r²SCAN gives neutral phosphorus on the aluminum site (P_Al) (site 2 of 3) in Ga₂Al₃P₄As in Cm, monoclinic (30-atom cell, from the pure elements) (remark: doubtful: it includes the strain energy of another functional's geometry) an E_f of 3.50 eV.

GGA-PBEsol predicts that a (112̄0) slab of silver chromium disulfide (AgCrS₂) in R3m, rhombohedral (5.2 Å film) has a surface energy of 0.77 J m-2.

MACE-MPA-0 (machine-learned potential) predicts that Bi substituting for Sn in SnGeO4 in P-421m (1 in 4) has a substitution energy E_sub of 2.64 eV.

WC predicts that a neutral silicon vacancy defect (Vac_Si) in Ge₃Si₃N₈ in P6̄, hexagonal (28-atom cell) has a calculated largest energy gap near the Fermi level of 2.287 eV and a calculated gap between the highest occupied and lowest unoccupied levels of 0.000 eV.

GGA-PBEsol predicts that Pb2SnCd2S5 in R3m has a ΔEf of -0.52 eV atom⁻¹.

PET-OMat-S (machine-learned potential) predicts that a neutral nitrogen vacancy defect (Vac_N) (site 8 of 8) in Sn₃GeSi₂N₈ in Pm, monoclinic (28-atom cell, from the pure elements) has an E_f of 0.58 eV.

PET-OMAD-S (machine-learned potential) predicts that ZrHfC2 in P4/mmm has a cell volume per atom of 12.5 Å³ per atom.

GGA-PBE gives the (11-20) surface of PbSiC2 in P63mc (3.4 Å film) an electron affinity (EA) of 4.22 eV.

r2SCAN+rVV10 gives an ultrathin sheet of Ti₂CTe₂ in I4/mmm, tetragonal (2 layers) a cleavage energy Ecl of 0.37 J m-2.

GGA-PBEsol gives Mg₈Te₃SSe₄ in R3̄m, rhombohedral a ρ_calc of 4.374 g/cm³, an average nearest-neighbor distance of 2.769 Å, a unit cell dimension a of 7.920 Å, a c lattice constant of 19.40 Å, an average distance between S and its 6 nearest neighbours of 2.763 Å and an average distance between Te and its 6 nearest neighbours of 2.864 Å.

GGA-PBE predicts that neutral manganese on the lithium site (Mn_Li) (site 4 of 4) in Li₄Nb₃Mn₃Te₂O₁₆ in Cm, monoclinic (28-atom cell) (remark: not the ground state) has a M_tot per cell of 19.98 μB and a maximum local spin moment of 3.998 μB.

GGA-PBEsol gives the GeSiCSn (112̄0) surface in P3m1, trigonal (7.4 Å film) an electron affinity (EA) of 4.34 eV.

PET-MAD-S 1.6 (machine-learned potential) gives GeSi3 in C2/m a cell volume per atom of 20.8 Å³ per atom.

GGA-PBEsol gives InBP₂ in R3m, rhombohedral a N(E) within ~0.2 eV of EF of 0.099 states/eV per atom, an arithmetic mean of the Voigt and Reuss shear moduli of 43.02 GPa, an aggregate Young's modulus Y (VRH) of 110.7 GPa, an elastic stiffness c11 of 120.3 GPa, an elastic stiffness c12 of 48.36 GPa and an elastic stiffness c13 of 60.24 GPa.

PET-OMat-S (machine-learned potential) predicts that the B20 manganese silicide (001) surface (4.5 Å film) has a surface energy of 2.03 J m-2.

GGA-PBEsol predicts that substitutional selenium on the phosphorus site (Se_P) in Al₂PAs in R3m, rhombohedral (1 in 7) has a substitution energy E_sub of 0.52 eV.